Calculated properties

- intermetallic Co5PdNi6 (No. 65): EAM (force field) average volume per atom 11.4 Å3/atom
- yttrium scandium antimonide Y5ScSb6 (No. 12), neutral Y vacancy (V_Y) (site 1 of 3), 36-atom supercell, elemental reference states: hybrid DFT (HSE06) (remark: doubtful: it includes the strain energy of another functional's geometry) defect formation energy 5.49 eV
- hafnium platinum antimonide Hf2Pt9Sb (No. 123), Sc substitutional on Hf (Sc_Hf), 1/4 substitution: r²SCAN+D3(BJ)-ATM density of electronic states g(E) within roughly 0.4 eV on either side of the Fermi level 0.343 states/eV per atom
- BaAg2SiSTe3 (No. 1), neutral Ag vacancy (V_Ag) (site 2 of 2), 32-atom supercell, elemental reference states: DFT-PBEsol defect formation energy 0.29 eV
- RbSrSb (P4/nmm), (100) surface, 8.4 Å film: hybrid DFT (HSE06) VBM depth below vacuum 3.54 eV
- intermetallic RuNiAl2 (No. 123): DFT-PBEsol density of electronic states g(E) within roughly 0.4 eV on either side of the Fermi level 0.283 states/eV per atom
- delafossite PdCoO2 (R-3m), Rh substituting for Co, 1 in 7: DFT (r2SCAN) density of electronic states g(E) within roughly 0.4 eV on either side of the Fermi level 0.183 states/eV per atom
- intermetallic LaAg6Al6 (No. 12), neutral Ag vacancy (V_Ag) (site 2 of 3), 26-atom supercell: hybrid DFT (HSE06) density of electronic states g(E) within roughly 0.4 eV on either side of the Fermi level 0.280 states/eV per atom
- Ag2SiTe3 (No. 9): DFT-PBEsol θ_D^el 174.0 K
- Ag5F3Br2 (No. 12): DFT-PBEsol frequency of the lowest Γ-point optical mode (negative values denote imaginary frequencies) 28.13 cm-1
- intermetallic Ti2Sn (No. 62), (0 0 1) surface, d_slab = 8.6 Å: DFT-PBEsol surface energy σ 1.93 J m-2
- CdHgSeTe (No. 26): hybrid DFT (HSE06) average volume per atom 32.2 Å3/atom
- Ti4Ni7Ge6 (Im-3m), Zn substituting for Ni (6-fold site), 1 in 14: DFT (LDA) density of electronic states g(E) within roughly 0.4 eV on either side of the Fermi level 0.872 states/eV per atom
- Ti5NiGa4 (P4/mmm), (110) surface, 5.9 Å film: hybrid DFT (HSE06) theoretical energy gap 0.00 eV
- palladium selenide Pd3Se (No. 82): DFT-PBEsol enthalpy of formation -0.17 eV per atom
- intermetallic Ti3AuAl2 (No. 65): hybrid DFT (HSE06) density of electronic states g(E) within roughly 0.2 eV on either side of the Fermi level 0.640 states/eV per atom
- CuAsO2, neutral Cu vacancy (V_Cu) in a sheet, 32-atom supercell: hybrid DFT (HSE06) theoretical maximum bandgap in the neighbourhood of the Fermi energy 3.318 eV, theoretical energy of the lowest unoccupied state relative to the highest occupied state 0.000 eV
- intermetallic Ru2Ir3Zn (No. 123), (1 1 0) surface, d_slab = 3.8 Å: DFT (LDA) workfunction 4.96 eV
- Zr6B2CS3 (No. 2): DFT (r2SCAN) length of lattice vector a 3.504 angstrom, b 7.307 angstrom, c-axis length 8.107 angstrom
- calcium nickel silicide CaNiSi2 (No. 63): DFT (r2SCAN) average volume per atom 17.2 Å3/atom
- zirconium triselenide (No. 11), Sn substitutional on Se (Sn_Se) (site 2 of 3), 1/24 substitution: vdW-DF-C09 (remark: doubtful: it includes the strain energy of another functional's geometry) ΔE_sub 0.08 eV
- zirconium vanadium germanide Zr2VGe6 (No. 21): DFT (r2SCAN) enthalpy of formation -0.36 eV per atom
- intermetallic V5Al2 (No. 12), (0 0 1) surface, d_slab = 19.9 Å: hybrid DFT (HSE06) (remark: doubtful: it includes the strain energy of another functional's geometry) surface energy σ 2.62 J m-2
- intermetallic CaCo4Sn6 (No. 121), (0 0 1) surface, d_slab = 4.6 Å: DFT-PBEsol (remark: doubtful) density of electronic states g(E) within roughly 0.2 eV on either side of the Fermi level 1.476 states/eV per atom
- rubidium beryllium chloride RbBeCl3 (No. 36), neutral F interstitial (F_i), 30-atom supercell: LAK total magnetic moment per cell 1 μB, largest on-site spin moment 0.416 μB
- NbW3Se4Te4 (No. 6), neutral antisite Nb on the Te sublattice (Nb_Te) (site 2 of 4), 24-atom supercell: r²SCAN+rVV10 density of electronic states g(E) within roughly 0.4 eV on either side of the Fermi level 0.382 states/eV per atom
- CuAu3Ag2In4Sn2 (No. 42): hybrid DFT (HSE06) theoretical energy gap 0.00 eV
- beta-NaFeO2-type magnesium silicon nitride, Re substitutional on Mg (Re_Mg), x_Re = 12.5%: DFT (LDA) (remark: doubtful: differences from other cells or methods may come from unequal k-meshes, smearings or other settings) largest on-site spin moment 0.641 μB
- intermetallic Y3Pd12In (No. 123), Hf substitutional on Y (Hf_Y) (site 2 of 2), 1/6 substitution: DFT-PBEsol density of electronic states g(E) within roughly 0.4 eV on either side of the Fermi level 0.611 states/eV per atom
- Ni2Pt2AlSi7 (Fmm2): DFT (LDA) theoretical energy gap 0.00 eV
- CaCrO3, (001) film, about 8 Å thick, with S for the outermost O: DFT-PBEsol workfunction 4.92 eV
- intermetallic NbNi5 (No. 216), W substitutional on Nb (W_Nb), 1/4 substitution: r²SCAN+rVV10 ΔE_sub 1.24 eV